Computed values

- Si: the Si(001) surface with 1 B, 2 Cl and 3 Si added, structure 1f3cd5: PBEsol net change in energy since the start -2.24 eV